Calculations on a 2D sheet of Si3H in P-3m1 (1L) with LAK yield an electron affinity (EA) of 3.43 eV.